Simulation summary

[HSE06] 6H-barium ruthenate (space group P6₃/mmc), rubidium dopant on a barium site (site 1 of 2), 1 of 6 replaced: density of states within about 0.4 eV of the Fermi level = 0.364 states/eV per atom
[optB88-vdW] Cu3Sn (space group P63/mmc), Cd substituting for Cu, 1 in 18: density of states within about 0.4 eV of the Fermi level = 0.250 states/eV per atom
[MVS] Y₂ZnIn (space group Fm-3m), neutral yttrium vacancy, 32-atom host supercell: density of states within about 0.4 eV of the Fermi level = 0.572 states/eV per atom
[r2SCAN+SOC] La₄PoTe₃ (space group Pm-3m), bismuth dopant on a polonium site, 1 of 4 replaced: density of states within about 0.4 eV of the Fermi level = 0.686 states/eV per atom
[optB88-vdW] Ta2WSnS8 (space group P1), Se substituting for S (site 4 of 8), 1 in 16: density of states within about 0.4 eV of the Fermi level = 0.357 states/eV per atom
[AM05] RuCoCu₂Al₆ (space group P3m1): density of states within about 0.4 eV of the Fermi level = 0.398 states/eV per atom
[r2SCAN+rVV10] La2IrRhP2O2 (space group P-4m2), Mo substituting for Rh, 1 in 4: density of states within about 0.4 eV of the Fermi level = 0.248 states/eV per atom
[PBEsol] Cr₄GeC₂P (space group P-6m2), selenium dopant on a phosphorus site, 1 of 4 replaced (remark: doubtful): density of states within about 0.4 eV of the Fermi level = 0.932 states/eV per atom, spin polarisation near the Fermi level = 8.71 %, net spin moment of the cell = 5.67 μB, largest spin moment on one atom = 0.556 μB
[PBEsol] V₂WSi₂ (space group P4/mbm): density of states within about 0.4 eV of the Fermi level = 0.798 states/eV per atom
[PBEsol] Nb₃Al₈ (space group C2/m): density of states within about 0.4 eV of the Fermi level = 0.415 states/eV per atom
[r2SCAN+rVV10] Ta₂NbMoC₃ (space group R3m), zirconium dopant on a tantalum site (3-fold site), 1 of 8 replaced: density of states within about 0.4 eV of the Fermi level = 0.387 states/eV per atom
[HSE06] Mo₄Mn₅CrFe₂ (space group C2/m) (remark: doubtful: the average over energy may be far from the value at the Fermi level itself, and can even change the other way): density of states within about 0.4 eV of the Fermi level = 0.808 states/eV per atom
[TM] CaCo4Cu3O12 (space group Im-3), Ti substituting for Co, 1 in 8: density of states within about 0.4 eV of the Fermi level = 0.483 states/eV per atom, spin polarisation near the Fermi level = -13.71 %, net spin moment of the cell = 0.945 μB, largest spin moment on one atom = 0.143 μB
[r2SCAN+rVV10] D022 tantalum trialuminide (space group I4/mmm), manganese dopant on a tantalum site, 1 of 9 replaced: density of states within about 0.4 eV of the Fermi level = 0.184 states/eV per atom, spin polarisation near the Fermi level = -0.53 %, net spin moment of the cell = 2.435 μB, largest spin moment on one atom = 2.973 μB
[r2SCAN] NiCu₂O₄ (space group Fddd): density of states within about 0.4 eV of the Fermi level = 0.312 states/eV per atom, spin polarisation near the Fermi level = -67.16 %, largest spin moment on one atom = 1.752 μB
[LDA] Cd2YAg (space group Imm2): density of states within about 0.4 eV of the Fermi level = 0.438 states/eV per atom